Simulation summary

| Formula | Space group | System | Functional | Result |
|---|---|---|---|---|
| KO6ScTi2 | Pc, #7 | - | r2SCAN+U | density 4.03 g/cm³ |
| C4FTl | P1, #1 | - | r2SCAN+rVV10 | density 5.53 g/cm³; cohesive energy 6.25 eV/atom; states at Fermi level 0.004 per eV per atom |
| O4Sr2Tc | I4/mmm, #139 | - | r2SCAN linear response, Monte Carlo | Néel temperature by linear response 463 K |
| FeIr4Ru3 | Cmmm, #65 | no spin | DFT-PBE | density 17.03 g/cm³; cohesive energy 6.83 eV/atom; states at Fermi level 1.15 per eV per atom |
| LaCu5As3 | Cmcm | - | DFT-r2SCAN | energy of formation -0.42 eV/atom |
| CoNiO4Si | Imma, #74 | - | r2SCAN+U | calculated band gap 3.04 eV |
| BaCaSb | I4/mmm | element: F | r2SCAN+rVV10 | mean binding energy of F in the voids 6.08 eV per atom; swelling on filling with F -4.0 %; F atoms taken up per formula unit 0.5; energy above rivals once filled with F 18 meV per atom; mean binding energy of the F that fills it 6.08 eV |
| P2S8 | P1, #1 | - | r2SCAN+D4 | density 2.18 g/cm³; energy above competing phases 87 meV/atom |